[DFT-PBEsol] TiFeIrIn in F-43m, Pt substituting for Ir, 1 in 8: density of states within about 0.4 eV of the Fermi level = 0.459 states/eV per atom, spin polarisation near the Fermi level = 7.63 %, net spin moment of the cell = 0.121 μB, largest spin moment on one atom = 0.908 μB
[DFT-PBEsol] Nb3S4 in P63/m, La substituting for Nb, 1 in 12: density of states within about 0.4 eV of the Fermi level = 0.393 states/eV per atom
[hybrid DFT (HSE06)] ZrTi2TaN in P4/mmm, tetragonal: density of states within about 0.4 eV of the Fermi level = 0.497 states/eV per atom
[DFT (r2SCAN)] Y2Rh3PdIn2 in P3m1, trigonal, neutral point defect Pd_Y (next to 6 In, 1 Pd and 7 Rh), simulation box of 32 atoms: density of states within about 0.4 eV of the Fermi level = 0.616 states/eV per atom
[optB88-vdW] Ca5Pb3 in P6_3/mcm, hexagonal: density of states within about 0.4 eV of the Fermi level = 0.682 states/eV per atom
[TM] MgZr2Al in P4/mmm, tetragonal, neutral point defect Ar_i, simulation box of 36 atoms: density of states within about 0.4 eV of the Fermi level = 0.749 states/eV per atom
[DFT (r2SCAN)] Cu3Sn in P63/mmc, Pt substituting for Cu, 5.56% Pt: density of states within about 0.4 eV of the Fermi level = 0.272 states/eV per atom
[optB86b-vdW] ScHf4N5 in C2/m, monoclinic: density of states within about 0.4 eV of the Fermi level = 0.268 states/eV per atom
[DFT-PBEsol] PbO2 in Pnma, orthorhombic, point defect Cd_Pb, 6.25% Cd doping: density of states within about 0.4 eV of the Fermi level = 0.679 states/eV per atom
[MVS] Nb8CN4 in P4/mmm, tetragonal: density of states within about 0.4 eV of the Fermi level = 0.548 states/eV per atom
[hybrid DFT (HSE06)] SrPtAu11 in P-1, triclinic, neutral point defect V_Au (site 7 of 7), simulation box of 26 atoms: density of states within about 0.4 eV of the Fermi level = 0.231 states/eV per atom
[rev-vdW-DF2] HfTaS2Te2 in P3m1: density of states within about 0.4 eV of the Fermi level = 0.446 states/eV per atom
[hybrid DFT (HSE06)] Fe2Bi5O12 in P-1, triclinic (remark: not the ground state; doubtful: the run may have ended in a false, metastable or unconverged electronic or spin state): density of states within about 0.4 eV of the Fermi level = 0.184 states/eV per atom, spin polarisation near the Fermi level = 60.96 %, largest spin moment on one atom = 1.870 μB
[DFT-PBEsol] Y2Pt2GaSn2 in P1: density of states within about 0.4 eV of the Fermi level = 0.439 states/eV per atom, energy of mixing from Y2Pt2Ga3 and Y2Pt2Sn3 in the C2/m structure = -11.65 meV/atom
[optB88-vdW] NbV4B6 in Cmmm, orthorhombic: density of states within about 0.4 eV of the Fermi level = 0.361 states/eV per atom
[hybrid DFT (HSE06)] SrMg9Y2 in C2/m, monoclinic, point defect Pb_Mg (site 2 of 3), on 1 of 27 sublattice sites: density of states within about 0.4 eV of the Fermi level = 0.609 states/eV per atom
[DFT (r2SCAN)] Hf2WTiC4 in R3m, rhombohedral: density of states within about 0.4 eV of the Fermi level = 0.232 states/eV per atom
[optB88-vdW] ScRu2Ge2 in I4/mmm, neutral Ge interstitial, 25-atom cell: density of states within about 0.4 eV of the Fermi level = 0.499 states/eV per atom
[hybrid DFT (HSE06)] Nb4Rh in R-3m, rhombohedral, neutral point defect V_Rh, simulation box of 35 atoms: density of states within about 0.4 eV of the Fermi level = 0.665 states/eV per atom
[HSE12s] VMo6 in R-3m, neutral V vacancy, 28-atom cell: density of states within about 0.4 eV of the Fermi level = 0.513 states/eV per atom
[BLYP] La8Ir3RhAu3 in R-3m, rhombohedral: density of states within about 0.4 eV of the Fermi level = 0.613 states/eV per atom
[r2SCAN-L] Hf2Se3 in R-3, rhombohedral: density of states within about 0.4 eV of the Fermi level = 0.414 states/eV per atom
[r2SCAN+SOC] TaNbMo4P6 in P-6m2: density of states within about 0.4 eV of the Fermi level = 0.419 states/eV per atom
[DFT-PBEsol] ScNiSn in P-62m, hexagonal: density of states within about 0.4 eV of the Fermi level = 0.397 states/eV per atom